| Formula | Symmetry | Functional | Density ρ [g cm⁻³] | E_compound − E_competing phases [meV per atom] |
|---|---|---|---|---|
| F7 K1 Mn2 | Cmce, orthorhombic | r²SCAN+U | 3.75 | 98 |